DFT results

* ZnAl2GeAs4 [I-4], interstitial H (H(i)): the study of a defect (r2SCAN+rVV10, against HSE06's band edges) E_form (mid-gap Fermi level, growth conditions favoring the defect) 1.71 eV
* CsGaTe2 [C2/c], interstitial H (H(i)): the study of a defect (r2SCAN, against HSE06's band edges) E_form (mid-gap Fermi level, growth conditions favoring the defect) 1.82 eV
* BaGe3O7 [P2_1], interstitial H (H(i)): the study of a defect (r2SCAN, against HSE06's band edges) E_form (mid-gap Fermi level, growth conditions favoring the defect) -0.27 eV
* LiMgCd3InO6 [C2], Li on Cd's site: the study of a defect (r2SCAN, against HSE06's band edges) E_form (mid-gap Fermi level, growth conditions favoring the defect) 0.67 eV
* HfZrO2Se2 [P2_1], N on the O site (N(O)): the study of a defect (r2SCAN, against HSE06's band edges) E_form (mid-gap Fermi level, growth conditions favoring the defect) 0.34 eV
* Si3(BO3)4 [I-43d], interstitial Cu (Cu(i)): the study of a defect (r2SCAN, against HSE06's band edges) E_form (mid-gap Fermi level, growth conditions favoring the defect) 2.12 eV, mid-gap formation enthalpy ΔHf of the Cu interstitial (Δμ_Cu = 0 relative to the element) 2.12 eV
* Sm2Zr2O5SeS [C2/m], N on O's site: the study of a defect (r2SCAN, against HSE06's band edges, with one trapped carrier's self-interaction removed) E_form (mid-gap Fermi level, growth conditions favoring the defect) 0.59 eV
* lanthanum metaborate (LaB3O6) [C2/c], F on the O site (F(O)): the study of a defect (r2SCAN, against HSE06's band edges) E_form (mid-gap Fermi level, growth conditions favoring the defect) 1.66 eV
* barium zinc orthosilicate (BaZnSiO4) [P6_3], Co on the Zn site (Co(Zn)): the study of a defect (r2SCAN, against HSE06's band edges) E_form (mid-gap Fermi level, growth conditions favoring the defect) 0.29 eV
* TiGeSiO6 [P321], interstitial F (F(i)): the study of a defect (r2SCAN, against HSE06's band edges) E_form (mid-gap Fermi level, growth conditions favoring the defect) 4.40 eV, mid-gap formation enthalpy ΔHf of the F interstitial (Δμ_F = 0 relative to the element) 1.71 eV
* Na2PdBr2Cl2 [Cmce], S on Cl's site: the study of a defect (r2SCAN+rVV10, against HSE06's band edges, with one trapped carrier's self-interaction removed) E_form (mid-gap Fermi level, growth conditions favoring the defect) 2.21 eV
* CaPbMg14Te16 [Pmm2], interstitial H: the study of a defect (r2SCAN, against HSE06's band edges) E_form (mid-gap Fermi level, growth conditions favoring the defect) 1.01 eV
* YAgO2 [P63/mmc], Sr on Y's site: the study of a defect (r2SCAN, against HSE06's band edges) E_form (mid-gap Fermi level, growth conditions favoring the defect) 0.07 eV
* CaHf2GeO7 [Cmcm], Cl on the O site (Cl(O)): the study of a defect (r2SCAN, against HSE06's band edges) E_form (mid-gap Fermi level, growth conditions favoring the defect) 2.93 eV
* Cu2SiSe3 [Cc], interstitial H: the study of a defect (r2SCAN, against HSE06's band edges) E_form (mid-gap Fermi level, growth conditions favoring the defect) 1.47 eV
* CuHgTeI [Pna21], interstitial H: the study of a defect (r2SCAN+rVV10, against HSE06's band edges) E_form (mid-gap Fermi level, growth conditions favoring the defect) 1.64 eV
* La2Pd2O7 [Fd-3m], N on the O site (N(O)): the study of a defect (r2SCAN, against HSE06's band edges) E_form (mid-gap Fermi level, growth conditions favoring the defect) 4.20 eV
* Mg4TeSe3 [I-42m], Zn on the Mg site (Zn(Mg)): the study of a defect (r2SCAN+rVV10, against HSE06's band edges, with one trapped carrier's self-interaction removed) E_form (mid-gap Fermi level, growth conditions favoring the defect) 0.33 eV
* CuBe2GaTe4 [I-42m], Li on Be's site: the study of a defect (r2SCAN+rVV10, against HSE06's band edges) E_form (mid-gap Fermi level, growth conditions favoring the defect) -0.06 eV
* BeSiO3 [Ibam], interstitial Ni: the study of a defect (r2SCAN, against HSE06's band edges) E_form (mid-gap Fermi level, growth conditions favoring the defect) 3.02 eV, mid-gap formation enthalpy ΔHf of the Ni interstitial (Δμ_Ni = 0 relative to the element) 3.02 eV
* AgCd2GaSe2S2 [Cm], interstitial H: the study of a defect (r2SCAN+rVV10, against HSE06's band edges) E_form (mid-gap Fermi level, growth conditions favoring the defect) 0.81 eV
* In7AsP6 [I-4m2], interstitial H (H(i)): the study of a defect (r2SCAN+rVV10, against HSE06's band edges) E_form (mid-gap Fermi level, growth conditions favoring the defect) 1.57 eV
* Si2AsPCl2 [P3], S on Cl's site: the study of a defect (r2SCAN+rVV10, against HSE06's band edges, with one trapped carrier's self-interaction removed) E_form (mid-gap Fermi level, growth conditions favoring the defect) 1.18 eV
* Ca3Al2Ge3O12 garnet, interstitial Au (Au(i)): the study of a defect (r2SCAN, against HSE06's band edges) E_form (mid-gap Fermi level, growth conditions favoring the defect) 6.80 eV, mid-gap formation enthalpy ΔHf of the Au interstitial (Δμ_Au = 0 relative to the element) 6.80 eV
* LiRhSeS [R3m], interstitial H (H(i)): the study of a defect (r2SCAN, against HSE06's band edges) E_form (mid-gap Fermi level, growth conditions favoring the defect) 1.30 eV
* TaAsO4 [I-4], Zn on the As site (Zn(As)): the study of a defect (r2SCAN, against HSE06's band edges) E_form (mid-gap Fermi level, growth conditions favoring the defect) 1.97 eV
* BaMgO2 [P3121], interstitial Au: the study of a defect (r2SCAN, against HSE06's band edges) E_form (mid-gap Fermi level, growth conditions favoring the defect) 2.70 eV, mid-gap formation enthalpy ΔHf of the Au interstitial (Δμ_Au = 0 relative to the element) 2.70 eV
* Sr4Be4Ge19 [I-43m], P on the Ge site (P(Ge)): the study of a defect (r2SCAN, against HSE06's band edges) E_form (mid-gap Fermi level, growth conditions favoring the defect) -0.31 eV
* Ca4AlTaO8 [P21/c], interstitial Cu: the study of a defect (r2SCAN, against HSE06's band edges) E_form (mid-gap Fermi level, growth conditions favoring the defect) 2.51 eV, mid-gap formation enthalpy ΔHf of the Cu interstitial (Δμ_Cu = 0 relative to the element) 2.51 eV
* Sc2WO6 [P2/c], interstitial F (F(i)): the study of a defect (r2SCAN, against HSE06's band edges) E_form (mid-gap Fermi level, growth conditions favoring the defect) 2.54 eV, mid-gap formation enthalpy ΔHf of the F interstitial (Δμ_F = 0 relative to the element) -0.51 eV
* LiCuZn4In2Te8 [P-42m], interstitial H (H(i)): the study of a defect (r2SCAN+rVV10, against HSE06's band edges) E_form (mid-gap Fermi level, growth conditions favoring the defect) 2.00 eV
* BeSiAs2 [Pna2_1], interstitial H (H(i)): the study of a defect (r2SCAN, against HSE06's band edges) E_form (mid-gap Fermi level, growth conditions favoring the defect) 1.86 eV